Task: estimate the DD-r²SCAN result for Pt on Al's site in alpha-Al2O3 [R-3c] (net spin 1 μB at charge +2 and 0 μB at charge +1) (remark: such barriers missed their lab check, and real ones can be far lower).
Answer: classical hole capture barrier at charge +1 from the configuration coordinate diagram 0.01 eV and Marcus barrier for valence-band hole capture by the +1 charge state 0.02 eV

Task: estimate the HSE06 hybrid DFT result for indium substituting for hafnium in ferroelectric orthorhombic hafnia (μ$_{tot}$(q = +1) = 2 μB, μ$_{tot}$(q = 0) = 1 μB) (remark: the same atoms are lower as another defect; such barriers missed their lab check, and real ones can be far lower).
Answer: classical hole capture barrier at charge 0 from the configuration coordinate diagram 0.09 eV

Q: What does r2SCAN meta-GGA give for the complex formed by an interstitial fluorine atom and tin at a substitutional site in silicon (N↑ − N↓ equivalent to 1 μB at q = 0 and 0 μB at q = -1, higher-lying local minimum at q = 0) (remark: one charge is never the lowest (negative U); such barriers missed their lab check, and real ones can be far lower)?
A: The classical electron-capture energy barrier from the crossing of the configuration-coordinate curves, initial charge 0 is 0.52 eV.

Q: What does r2SCAN meta-GGA give for the complex formed by interstitial oxygen and an interstitial hydrogen atom in beta-gallium(III) oxide (N↑ − N↓ equivalent to 1 μB at q = 0 and 0 μB at q = -1, higher-lying local minimum at q = 0) (remark: one charge is never the lowest (negative U); the host also self-traps holes; from an extrapolated curve; such barriers missed their lab check, and real ones can be far lower)?
A: The classical hole capture barrier at charge -1 from the configuration coordinate diagram is 0.00 eV.